Formula & Symmetry & Case & Method & Remark & Result \\
\hline
hexagonal Mg4VO5 & P63/mmc, no. 194 & (0001) surface plane & r²SCAN+U & may be polar & surface energy per unit area 2.19 J m-2 \\
tetragonal BaCu2Zn9 & I41/amd, no. 141 & (301) surface plane & r2SCAN meta-GGA & - & surface energy per unit area 1.14 J m-2 \\
monoclinic BaPd5Sb4 & C2/m, no. 12 & - & r2SCAN meta-GGA & - & maximum phonon frequency ω_max at the Gamma point (no NAC) 226 cm^-1; lowest optical phonon frequency 11 cm^-1; frequency of Ba vibrating in phase with its periodic images 57 cm^-1 \\
triclinic NbS4 & P-1, no. 2 & spin-paired calculation & vdW-DF3-opt2 & - & volume 20.9 Å³/atom \\
ScNb3O6 & P-62m & - & r2SCAN meta-GGA & - & modulus of rigidity (G) 103 GPa; tensile modulus 259 GPa \\
LiCu2AlS4 & I-4 & - & r2SCAN meta-GGA & the magnetic order is undecided & net magnetic moment μ 0.14 μB/atom \\
cubic Ta3MnFe8Al4 & Pm-3m, no. 221 & (210) surface plane & r2SCAN meta-GGA & may be polar & surface energy per unit area 2.75 J m-2 \\
trigonal HfTiMoC3 & P-3m1, no. 164 & - & r2SCAN meta-GGA & - & modulus of rigidity (G) 206 GPa; tensile modulus 500 GPa \\
Si6BAs & R3m & - & r2SCAN meta-GGA & - & modulus of rigidity (G) 77 GPa; tensile modulus 184 GPa \\
rhombohedral Ba4CoOs2O12 & R-3m, no. 166 & - & r2SCAN meta-GGA & - & compression modulus 110 GPa \\
monoclinic sodium trititanate & P21/m, no. 11 & - & r²SCAN+U & - & compression modulus 104 GPa \\
orthorhombic Ba6Sr4Mg2Ga2OsTa2W3O30 & Immm, no. 71 & - & r²SCAN+U & - & modulus of rigidity (G) 88 GPa; tensile modulus 223 GPa \\
rhombohedral NiCu3Ga4Al4 & R-3m, no. 166 & - & r2SCAN meta-GGA & - & ΔE_f -0.23 eV per atom \\
NaCuO2 & C2/m & - & the Bethe-Salpeter equation for an X-ray absorption spectrum (on r²SCAN's bands) & - & O K-edge XANES first-peak cross section (BSE) 2.96 Mb \\
orthorhombic Zn5Ga5SbAs4S5 & Pmm2, no. 25 & - & r2SCAN meta-GGA & - & net magnetic moment μ 0.00 μB/atom \\
tetragonal AgCuO2 & I41/a, no. 88 & temperature: 600, bands: hse06, carriers: holes, doping: 19 & perturbation theory (r²SCAN) & - & high-frequency dielectric constant used as input to AMSET 20.4 \\